## an extra Na atom in organosilicate glass (SiCOH) with CH2 as a quarter of its bridges, charge 0, mean over cells
HSE06 on r²SCAN geometries results
remark: not checked against measurements; the glass is a bond-switching model; charge or spin leaves the guest in some cells; an electronic state is unsure
overall barrier to travel 10 Å from the most stable position: 0.61 eV